Crystal, System, Functional, Remark, ¹⁷O NMR quadrupolar coupling parameter C_Q [MHz], Quadrupolar asymmetry parameter ηQ
amorphous InGaZnO4 of low density (4.75 g/cm³), "O atom (bonded to 1 Ga and 3 Zn; 2.85 Å from the defect) at interstitial H (charge -1; as H on metal; nearest metals Zn at 1.6 Å, In at 2.5 Å, Zn at 2.7 Å, Zn at 3.0 Å and In at 3.1 Å)", r²SCAN, such values missed their lab check; a learned potential made the glass; usually not the lowest form at this charge; includes a lasting rearrangement of the glass, -1.21, 0.28